Compound & Symmetry & Case & Theory & Remark & Result \\
\hline
PtCu$_2$ & No. 164 & - & rMS-RPBEl & - & near-Fermi-level density of states (DOS, window half-width ≈ 0.2 eV) 0.341 states/eV per atom; average electron speed at the Fermi level 8.525 10⁵ m/s \\
Mg$_2$Ca$_6$CN & No. 123 & - & BLYP & - & near-Fermi-level density of states (DOS, window half-width ≈ 0.2 eV) 0.918 states/eV per atom \\
Hf2Mn2N & Cmmm & on the lattice of Hf2Ti2N & r²SCAN & - & near-Fermi-level density of states (DOS, window half-width ≈ 0.2 eV) 0.658 states/eV per atom; spin polarization near the Fermi level 9.10 %; isotropic shear modulus μ (Hill approximation) 68.90 GPa; Young's modulus E in the Hill approximation 158.8 GPa; largest atomic spin magnetic moment 3.523 μB; ν (Hill average) 0.152 \\
AlB$_4$NAs$_4$ & No. 160 & external pressure of 5 GPa & r²SCAN & doubtful & near-Fermi-level density of states (DOS, window half-width ≈ 0.2 eV) 0.091 states/eV per atom \\
Pt$_3$ZrSr$_2$Sb$_4$ & No. 115 & - & LDA & - & near-Fermi-level density of states (DOS, window half-width ≈ 0.2 eV) 0.436 states/eV per atom \\
L12 SnNi$_3$ & - & ε_[001] = -1.2%, uniaxial & r²SCAN & doubtful: the average over energy may be far from the value at the Fermi level itself, and can even change the other way & near-Fermi-level density of states (DOS, window half-width ≈ 0.2 eV) 0.669 states/eV per atom \\
GaPd$_4$Pt$_4$ & No. 139 & constrained to the Pt$_4$Ni$_4$Ga lattice & PBEsol & - & near-Fermi-level density of states (DOS, window half-width ≈ 0.2 eV) 0.810 states/eV per atom; isotropic shear modulus μ (Hill approximation) 121.2 GPa; Young's modulus E in the Hill approximation 333.6 GPa; single-crystal elastic constant C11 666.8 GPa; single-crystal elastic constant C12 282.0 GPa; single-crystal elastic constant C13 399.9 GPa \\
CdCu$_7$ & No. 225 & - & HSE06 & - & near-Fermi-level density of states (DOS, window half-width ≈ 0.2 eV) 0.232 states/eV per atom \\
Ni2Ag3 & Immm & on the lattice of Ni2Cu3 & PBEsol & - & near-Fermi-level density of states (DOS, window half-width ≈ 0.2 eV) 0.756 states/eV per atom; isotropic shear modulus μ (Hill approximation) 106.3 GPa; Young's modulus E in the Hill approximation 298.4 GPa; ν (Hill average) 0.403; speed of sound (longitudinal, polycrystalline) 6.964 km s⁻¹; speed of sound (shear waves, polycrystal) 2.809 km s⁻¹ \\
MoTa$_2$O$_6$ & No. 162 & - & revTPSS & - & near-Fermi-level density of states (DOS, window half-width ≈ 0.2 eV) 0.463 states/eV per atom; spin polarization near the Fermi level -21.76 %; largest atomic spin magnetic moment 2.276 μB \\
Sc$_2$GeAt$_2$ & No. 166 & -3% (0001) biaxial strain & r2SCAN+rVV10 & - & near-Fermi-level density of states (DOS, window half-width ≈ 0.2 eV) 0.163 states/eV per atom \\
RuNiCoGa & F-43m & - & PBEsol+SOC & - & near-Fermi-level density of states (DOS, window half-width ≈ 0.2 eV) 1.067 states/eV per atom; largest atomic spin magnetic moment 1.168 μB; magnitude of the largest atomic orbital magnetic moment 0.057 μB \\